First-principles data

When CaIr2Si2 [I4/mmm] is calculated with r²SCAN, the K0 is 152 GPa.
When Rh2Ge3Te3 [R-3, No. 148] is calculated with r2SCAN+rVV10, the K0 is 100 GPa.
We ran r²SCAN on Zr36Ni11PbN12 [Pmm2, No. 25] and found that its K0 is 162 GPa.
When LaPd2Ga3 [P6/mmm, No. 191] is calculated with GGA-PBEsol, the K0 is 117 GPa.
We ran r²SCAN on Eu2Co17 [R-3m, No. 166] and found that its K0 is 141 GPa.
We ran r2SCAN+U on layered Li2MnO3 and found that its K0 is 127 GPa.
When TaWN2 [R-3m] is calculated with r²SCAN, the K0 is 333 GPa.
When Mg3In4Al3SnSbN12 [P1] is calculated with r²SCAN, the K0 is 151 GPa.